Simulation summary

Compound	Symmetry	Functional	Computed bandgap [eV]
cubic intermetallic TaRhSn	F-43m, #216	HSE06	1.63